{"formula": "rearranged form of bare monoclinic HfO2(001), then modified (added HCl: 2.8 per nm²)", "case": "recoil ejection of HfCl from the surface, T = 0 K, supercell area 1.06 nm², outward normal recoil of the whole HfCl species, with its Hf atom 2.05 Å deeper than the topmost atom and 5 Hf–O bonds to the surface", "xc": "r2SCAN molecular dynamics", "remark": "not checked against measurements; may be off, as the trajectory didn't conserve energy well; it passes close to another atom; the threshold for a recoil of one of its atoms alone could be quite different", "ejection threshold energy, Hf leaving as HfClO(OH) [eV]": 17.6}
{"formula": "initially clean TiN(100) with 16.8 O atoms added per nm²", "case": "recoil ejection of O from the surface, O sitting 3.24 Å below the top atom, 2-fold coordinated to substrate Ti, kicked straight out along the normal, lateral cell area 0.71 nm², 0 K", "xc": "r2SCAN molecular dynamics", "remark": "not checked against measurements", "threshold recoil energy [eV]": 10.1, "ratio of threshold recoil energy to frozen-atom removal energy": 1.17}